YAsOSe$_2$ (P4/nmm)
functional: r2SCAN with spin–orbit coupling
spin splitting of the valence band: 0.00 meV
VB spin-splitting coefficient α: 0.00 eV Å
CB spin splitting: 0.00 meV
spin-splitting coefficient α for conduction electrons: 0.00 eV Å

Hf$_8$RuTe$_6$ (Pmmn)
functional: r2SCAN
number of 5d electrons per hafnium atom in filled states: 3.1
occupied Hf 5d band center relative to the Fermi level: -2.39 eV
number of 4d electrons per ruthenium atom in filled states: 7.3
occupied Ru 4d band center relative to the Fermi level: -2.90 eV
number of 5s electrons per tellurium atom in filled states: 1.7
occupied Te 5s band center relative to the Fermi level: -12.26 eV

RbTlSe$_5$ (Cm)
functional: r2SCAN+rVV10 shifted to the HSE06 gap
refractive index n at 589 nm for polarisation normal to (100): 3.22
refractive index for 589 nm light polarised parallel to the b-axis: 4.33
refractive index at 589 nm for light polarized along c: 4.84

BaMgIn (Pnma)
functional: r2SCAN
mean Bader effective charge Q$_B$ of Ba: 1.12 e
mean Bader effective charge Q$_B$ of Mg: 1.06 e
mean Bader effective charge Q$_B$ of In: -2.18 e